Calculated properties

[DFT (r2SCAN)] Y-substituted polar orthorhombic Hf0.5Zr0.5O2 with Y on 6.25% of cation sites and 1.56% of the O sites vacant to compensate it, ε_biax = 0%, (111) film, one Hf15Zr15Y2O63 SQS, monodomain, axes: 1 long, 3 along P (P = 0 in fluorite) (remark: not checked against measurements): stiffness tensor element c11 = 355 GPa, stiffness tensor element c22 = 386 GPa, stiffness tensor element c33 = 385 GPa, stiffness tensor element c23 = 127 GPa, stiffness tensor element c13 = 108 GPa, stiffness tensor element c12 = 140 GPa
[DFT-PBEsol] rutile TiO2 with 1 Hf for Ti in 8 formula units, (110) film clamped to the lattice of SnO2, space group P1, the ideal rutile cell's axes a ≤ b (remark: not checked against measurements; functionals give different space groups; for one orientation of the dopants): unit-cell edge length a = 4.619 Å, unit-cell dimension b = 4.621 Å, lattice parameter c = 3.211 Å, cell volume per formula unit = 34.17 Å3, maximum angular distortion of the unit cell from 90° = 4.5 °
[scalar-relativistic r2SCAN] isolated P⁰–Sc⁰ atom pair, lowest-lying state found, unrestricted orbitals: N↑ − N↓ at 0.45 Å separation = 2, N↑ − N↓ at 0.5 Å separation = 2, N↑ − N↓ at 0.6 Å separation = 2, N↑ − N↓ at 0.7 Å separation = 2, N↑ − N↓ at 0.8 Å separation = 6, N↑ − N↓ at 0.9 Å separation = 2
[LDA on r2SCAN+rVV10 geometries] unsupported w-GaN(0001) film (P6_3mc, 3 cation layers), bare, faces named by its polarization as cut (remark: not checked against measurements; the film left that phase as it relaxed, and what it became depends on the search): surface excess energy per unit area relative to the parent crystal, averaged over both sides = 1.872 J/m², energy referenced to the bulk hexagonal wurtzite (P63mc) crystal = 684.0 meV per cation, difference in vacuum energy level, positively poled face minus negatively poled face = 0.00 eV
[PBEsol at r2SCAN's lattice] β-Si3N4, C_Si-Ge_Si, charge +1, C1 symmetry, local vibrational mode: the 2nd highest of 2: harmonic wavenumber ν̃ = 1233 1/cm
[transition-state theory on r2SCAN+rVV10] bare W(110) surface, methoxo(methyl)bis(methylcyclopentadienyl)hafnium adsorbed, 1.13 nm² of surface per supercell (remark: crowded by its periodic images; the adsorbed molecule has a nearly broken bond): Arrhenius activation energy E_a,des for desorption of the intact molecule, T = 250 °C = 3.21 eV, log10 of the prefactor of molecular desorption in s⁻¹ at 250 °C = 21.5, decadic logarithm of the molecular desorption rate constant in s⁻¹ at 150 °C = -16.7, decadic logarithm of the molecular desorption rate constant in s⁻¹ at 250 °C = -9.4, decadic logarithm of the molecular desorption rate constant in s⁻¹ at 350 °C = -4.4, decadic logarithm of the molecular desorption rate constant in s⁻¹ at 450 °C = -0.9
[r2SCAN+rVV10] TiCl4 on bare tetragonal rutile TiO2(110), molecular adsorbate, areal density 0.87 nm⁻² (remark: not checked against measurements; depends on the slab's thickness; at best metastable, as a reacted form is lower in r2SCAN+rVV10): adsorption energy (negative if bound) = -0.77 eV
[transition-state theory on HSE06-D3(BJ)//r2SCAN+rVV10] amorphous HfO2 with 6.7 OH per nm², tetrakis(dimethylamido)hafnium adsorbed on a full inhibitor layer of chlorotrimethylsilane (bound by SiMe3Cl + H* → SiC3H9* + HCl; 2.5 per nm²), 1.19 nm² cell, gas at 10 Pa (remark: not checked against measurements; one patch of a glass that a learned potential made; with estimated vibrations): log10 θ_eq of the intact molecule at 250 °C, neglecting reactions = -6.2